First-principles data

Within PBEsol with a finer k-mesh on r2SCAN+rVV10 geometries, a shorted capacitor of tetragonal (P4mm) PbTiO3 (001) between Pd(001) electrodes (16 cation planes thick, ending in TiO2 below and PbO above, fcc Pd strained to fit the film, abrupt single-domain model) (remark: not checked against measurements) is found to have an energy difference between the polarities (polarized up minus down) of -0.76 J/m². Within harmonic transition-state theory on rev-vdW-DF2, the bond scission of adsorbed CF2 that gives CF* and F* on iridium (111) (remark: this method missed its lab check on barriers) is found to have a log10 of the forward rate constant in s⁻¹ (200 °C) of 9.4, a log10 of the forward rate constant in s⁻¹ (300 °C) of 10.0, a log10 of the forward rate constant in s⁻¹ (400 °C) of 10.4 and a log10 of the backward rate constant in s⁻¹ (300 °C, per site at unit coverages) of 4.6. the gas-phase dissociative ionization e⁻ + EtCp → C5H4 (SMILES [C]1C=CC=C1) + C2H5⁺ + 2 e⁻ (parent molecule: ethylcyclopentadienyl radical) was studied in B2GP-PLYP-D3(BJ)//ωB97X-D3(BJ) (remark: not checked against measurements), where its thermochemical threshold energy at 0 K equals 12.47 eV. A surface Al atom (bonded to 6 Ni and 2 Al, and to N of the adsorbate; 0.2 Å above the adsorbate-free surface's top heavy atom; one of 2 alike) beside intact adsorbed SiH(NMe2)3 on pristine NiAl (110) facet (coverage = 1.08/nm2) was studied in r2SCAN ΔSCF on r2SCAN+rVV10 geometries (remark: its lab check passed, but had no case like this; at best metastable, as a reacted form is lower), where its core-level Al 2p3/2 binding-energy shift (relative to the substrate's own line) equals 0.25 eV, its initial-state part of the Al 2p3/2 shift (relative to the substrate's own line) equals 0.43 eV and its final-state (screening) part of the Al 2p3/2 shift (relative to the substrate's own line) equals -0.18 eV. Within DFT-r2SCAN, a fluorine interstitial defect in B20 ruthenium monosilicide is found to have a distance from the F atom to its nearest neighbour, Si (charge +1) of 1.69 Å and a distance from the F atom to its nearest neighbour, Si (charge 0) of 1.70 Å. Within DFT-r2SCAN, an O atom (neighbours Ga at 1.81 Å (which has 4 O), Zn at 1.98 Å (4 O), In at 2.14 Å (5 O); 3.23 Å from the defect) at an O vacancy holding one H (charge -1; as H on metal; the missing O was bonded to 2 In and 1 Ga; nearest metals Ga at 1.6 Å, In at 2.3 Å, Ga at 3.3 Å, In at 3.6 Å and In at 3.7 Å) in InGaZnO4 in a low-density amorphous state at 4.75 g/cm³ (remark: not checked against measurements; a learned potential made the glass; metals trap two of the electrons, and in HSE06 such forms are almost never as stable as charge +1; without the cell's charged background, about 0.2 eV higher per unit of positive charge; with the core hole its sign may differ) is found to have an initial-state O 1s binding-energy shift (relative to its element's mean in the defect-free film) of -0.46 eV and an initial-state O 1s binding-energy shift (relative to the same atom without the defect) of -0.90 eV. Within one-shot HSE06 on r2SCAN+rVV10 orbitals and geometries, a free-standing (011) film of 8 cation layers cut from polar orthorhombic (Pca21) Hf0.5Zr0.5O2 (polar axis c, Hf and Zr in alternate planes, with 1 × (F⁻ added on the positive face and H⁺ added on the negative face) per 37 Å² cell) (remark: not checked against measurements; sensitive to the arrangement of H; the k-mesh can miss a band edge) is found to have an electron affinity (from the bulk band edge, polarization's positive face) of 3.58 eV and an electron affinity (from the bulk band edge, polarization's negative face) of 1.10 eV. The reaction RuO4 → RuO3* + O* at a full inhibitor layer of butylamine (bound by BuNH2 → C4H10N* + ½ H2; 2.5 per nm²) on clean Ru(0001) surface (supercell area 1.57 nm², p_gas = 10 Pa) was studied in transition-state theory on r2SCAN+rVV10 (remark: not checked against measurements; from a constrained structure, not a true saddle; the product can fall back, so it assumes a further step that takes 1 s; with estimated vibrations), where its log10 of the net rate per site in s⁻¹, ignoring competing reactions (150 °C) equals -0.9, its log10 of the net rate per site in s⁻¹, ignoring competing reactions (250 °C) equals -0.6 and its log10 of the net rate per site in s⁻¹, ignoring competing reactions (350 °C) equals -0.5. Within r2SCAN-D4//ωB97X-D3(BJ), the gas-phase reaction Hf(N(CH3)2)3Cp + cyclo[NHSiH2NHSiH2] → Hf(cyclo[NSiH2NHSiH2])(N(CH3)2)3 + CpH (second reactant: a molecular model of a silazane ring of two Si; surface modeled: silicon nitride) (remark: not checked against measurements; a structure keeps a stray imaginary mode) is found to have a reaction enthalpy at 298 K of 44.7 kJ/mol. the gas-phase reaction BH2F → BF + H2 was studied in optB88-vdW//PBE0-D3(BJ) (remark: the same calculation in ωB97M-V missed its lab check on main-group barriers), where its activation enthalpy at 298 K (one step) equals 369.3 kJ/mol. Within DFT-HSE06, S on Si's site next to Sn on Si's site in diamond cubic Si in Fd-3m (net spin 0 μB at charge +2 and 1 μB at charge +1) (remark: such values missed their lab check) is found to have a relaxation energy (charge +2, from the geometry of charge +1) of 0.03 eV, a Huang Rhys factor (charge +2, from the geometry of charge +1) of 1.4, an effective phonon energy (charge +2, along the +2/+1 configuration coordinate) of 25 meV, a relaxation energy (charge +1, from the geometry of charge +2) of 0.03 eV, a Huang Rhys factor (charge +1, from the geometry of charge +2) of 1.3 and an effective phonon energy (charge +1, along the +2/+1 configuration coordinate) of 23 meV. a short-circuited Mo(001)/Hf0.5Zr0.5O2(001)/Mo(001) capacitor with the film in the ferroelectric Pca2_1 phase (MFM stack with abrupt interfaces, single-domain ordered-alloy FE of 8 cation layers, BCC molybdenum strained to the FE lattice, P counted from nonpolar cubic fluorite) was studied in RPBE on r2SCAN+rVV10 geometries (remark: the same calculation in r2SCAN+rVV10 missed its lab check; the electrode is strained by up to 5.6%; includes any change in the interface's bonding), where its change in the electron barrier on polarization switching (pointing away from the electrode minus toward it) equals -0.26 eV. Antisite disorder in Al2Lu in Fd-3m (long-range order parameter 0.76, where 1 is ordered and 0 random) was studied in LDA on PBEsol geometries, where its density of states at the Fermi level equals 0.56 states/(eV atom) and its energy above the perfect crystal equals 0.147 eV/atom. An O atom (bonded to 1 In and 3 Ga at 1.86 to 2.17 Å) in amorphous oxide of In and Ga in the atomic ratio 1:1 (melt-quench model no. 2, without defects) was studied in DFT-r2SCAN (remark: such values missed their lab check; a learned potential made the glass), where its quadrupole coupling C_Q of ¹⁷O equals -3.49 MHz and its field-gradient asymmetry η equals 0.44. Vacancy-assisted copper migration in tantalum diboride in P6/mmm, No. 191 (Ta-site substitutional–vacancy pair, vacancy also on the Ta site) was studied in RPBE on r2SCAN geometries (remark: not checked against measurements), where its solute-vacancy binding energy (positive if they attract) equals 0.13 eV. dissociation of adsorbed CF2C(O)CC(CF3)O into CF3C(O)CC(CF)O* and F* on Al-terminated θ-CuAl2(001) was studied in harmonic transition-state theory on rev-vdW-DF2 (remark: this method missed its lab check on barriers; the surface itself rearranges), where its log10 of the forward rate constant in s⁻¹ (200 °C) equals 9.6, its log10 of the forward rate constant in s⁻¹ (300 °C) equals 10.2, its log10 of the forward rate constant in s⁻¹ (400 °C) equals 10.6 and its log10 of the backward rate constant in s⁻¹ (300 °C, per site at unit coverages) equals -6.0. Reacted N2O (split into N2 (on Mo) and O (on Mo)) on bare Mo(110) (coverage 0.89 per nm²) was studied in r2SCAN on r2SCAN+rVV10 geometries (remark: other products may be lower), where its work function with the adsorbate equals 4.71 eV. Ta on Ga's site in GaAl7N8 in Cm (an ordered alloy, with the pure elements as reservoirs) was studied in r2SCAN with HSE06 band edges (remark: not checked against measurements), where its formation energy with Fermi level in mid gap equals 0.47 eV and its most stable charge with Fermi level in mid gap equals 2 e. Substitutional titanium on the yttrium site in YAl3N4 in Cm, No. 8 (ordered alloy) was studied in DFT-r2SCAN, where its Bader charge of the Ti atom (defect charge +1) equals 2.02 e. Within TASK on r2SCAN geometries, 3C-SiC (F-43m) with N on 6.25% of the C sites (3.0×10²¹ cm⁻³) (periodic array of neutral dopants, at the undoped r2SCAN lattice, no spin-orbit coupling) (remark: not checked against measurements) is found to have a dopant scattering potential for electrons (rms matrix element times cell volume, between states 1.44 Å⁻¹ apart and 0.00 eV from the band edge) of 37 eV Å³. Within rev-vdW-DF2, surface-bound SiICH3 on silicon-terminated tetragonal MoSi2(112) (remark: this method missed its lab check) is found to have a formation energy (against CH4(g), SiH4(g), HI(g) and H2(g)) of -1.45 eV. BCl3/h-BN (freestanding monolayer) (adsorbed without dissociation, 0.74/nm²) was studied in ωB97M-V//r2SCAN+rVV10 (remark: not checked against measurements), where its adsorption energy (negative if bound) equals -0.42 eV. PtCu3 in Pm-3m (r2SCAN structure) was studied in DFT-PBEsol, where its ballistic conductance per area (across the (001) plane) equals 0.809 ×10¹⁵ S/m², its ballistic conductance per area (across the (110) plane) equals 0.878 ×10¹⁵ S/m² and its ballistic conductance per area (across the (111) plane) equals 0.883 ×10¹⁵ S/m². Within HSE06 (partly with r2SCAN force constants) + T-matrix and Boltzmann transport, Ti on Ge's site in diamond-cubic Ge in Fd-3m (neutral, 1e20 defects/cm³) (remark: the same calculation in r2SCAN missed its lab check; from a small supercell, whose images affect the defect strongly) is found to have a mean phonon-defect scattering rate from the mass change alone (0.5 THz) of 0.0012 ns⁻¹, a mean phonon-defect scattering rate from the mass change alone (1 THz) of 0.021 ns⁻¹, a mean phonon-defect scattering rate from the mass change alone (1.5 THz) of 0.13 ns⁻¹, a mean phonon-defect scattering rate from the mass change alone (2 THz) of 0.93 ns⁻¹, a mean phonon-defect scattering rate from the mass change alone (3 THz) of 4.8 ns⁻¹ and a mean phonon-defect scattering rate from the mass change alone (4 THz) of 4.3 ns⁻¹.